First-principles data

* theta-aluminum(III) oxide in C2/m, (001)-oriented surface, 10.9 Å slab: GGA-PBEsol electron affinity 3.9 eV; vs measured: Al2O3 (phase not stated): electron affinity = 1.35 eV
* diamond cubic elemental silicon in Fd3̄m: r²SCAN bulk modulus 98 GPa; vs measured: bulk modulus = 98 GPa (cubic diamond, 298 K)
* AlGaIn₂As₄ in Cm, (010)-oriented surface, 8.4 Å slab: GGA-PBE electron affinity 4.0 eV
* ordered Zr₀.₅Ti₀.₅N in R3̄m, neutral interstitial O atom (Oᵢ), 28-atom supercell, elemental reference states: SevenNet-l3i5 (machine-learned potential) defect formation energy 0.1 eV
* Si8Ge3C3Sn2 in P3m1: r²SCAN energy of formation 0.5 eV/atom
* C54 titanium digermanide in Fddd, (001)-oriented surface, 6.6 Å slab: r²SCAN (remark: doubtful: it includes the strain energy of another functional's geometry) surface energy 1.7 J/m2
* MoSSe in Imm2, 2D form, 1L: PBE+D3(BJ) ionization energy 5.5 eV
* VNbTi₂Ge₈ in C222: r²SCAN volume 16 Å³/atom
* TaN in P-62m, (10-10) surface, 6.0 Å film: r²SCAN density of states within about 0.2 eV of the Fermi level 0.378 states/eV per atom
* Be₂Si₂AsP₃ in Pm: rVV10 (remark: doubtful: it includes the strain energy of another functional's geometry) energy of mixing from BeSiP2 and BeSiAs2 in the R3m structure 18.59 meV/atom
* wurtzite aluminium nitride, (101̄0)-oriented surface, 16.3 Å slab: r2SCAN+D3(BJ) (remark: doubtful: it includes the strain energy of another functional's geometry) surface energy 2.7 J/m2
* Cd₄S₂TeSe in Pm: LDA (remark: doubtful: the gap is so narrow that the bands may be inverted) mean electron mass 0.05 m_e
* orthorhombic ruthenium diboride, (100)-oriented surface, 5.7 Å slab: GGA-PBEsol work function 5.1 eV
* In5NP2As2 in R3m, (11-20) surface, 4.2 Å film: RPBE electron affinity 3.4 eV
* ordered Hf₀.₅Zr₀.₅C in R3̄m, P-on-C substitution (PC), 1 in every 14 substituted: SevenNet-0 (machine-learned potential) substitution energy 0.0 eV
* InSc₃YN₅ in Cm: vdW-DF-C09 mean electron mass 0.37 m_e
* ordered Mg₀.₇₅Zn₀.₂₅O in R3̄m, (112̄0)-oriented surface, 6.0 Å slab: HSE06 ionization energy 5.8 eV
* LiSbS2 in C2/c: HSE03 calculated band gap 0.0 eV
* Sn2SiGe3 in P3m1, neutral Sn vacancy (site 2 of 4), 36-atom cell, from the pure elements: r²SCAN (remark: doubtful: it includes the strain energy of another functional's geometry) defect formation energy 1.5 eV
* rutile MnF2 in P42/mnm, Fe substituting for Mn, 1 in 8: PBE+U net spin moment of the cell 1 μB, largest spin moment on one atom 4.672 μB
* In₂MgSb in Cm, (010)-oriented surface, 8.2 Å slab: PBE+D3(BJ) work function 3.9 eV
* ordered Ga₀.₅Al₀.₅N in Cm, (010)-oriented surface, 4.7 Å slab: HSE06@PBE calculated smallest direct gap 2.895 eV
* In₄BaSi₃ in P4/mmm, neutral In vacancy (VIn), 32-atom supercell, elemental reference states: GGA-PBE defect formation energy 0.3 eV
* CoNiSi4 in R-3m, Ge substituting for Si (10-fold site), 1 in 16: GGA-PBE substitution energy 0.7 eV
* α-Zr in P63/mmc, (0001) surface, 15.5 Å film: GGA-PBEsol work function 3.7 eV; vs measured: Zr (α, P63/mmc): work function = 4.05 eV
* GaInSeTe in C2, (100)-oriented surface, 4.2 Å slab: HSE06@PBE calculated band gap 1.9 eV
* β-trisilicon tetranitride, neutral N vacancy (VN) (site 1 of 2), supercell of 42 atoms: GGA-PBEsol net spin moment of the cell 0.999 μB, largest spin moment on one atom 0.102 μB
* Ge2SnSiO8 in Pm: HSE06@PBE calculated band gap 3.6 eV
* alpha-elemental tantalum: r²SCAN bulk modulus 203 GPa; vs measured: bulk modulus = 194 GPa (bcc, ultrasonic)
* Zn₂PBr in R3m, 2D form, 2-layer-thick film: PBE+D3(BJ) (remark: doubtful) ionization energy 4.1 eV
* GaIn₃PSb₃ in Pmm2: r²SCAN highest zone-centre vibration of the computed cell 304.7 cm⁻¹
* SnPb₃, thin (0001)-oriented layer, thickness t ≈ 11 Å: r²SCAN work function 4.0 eV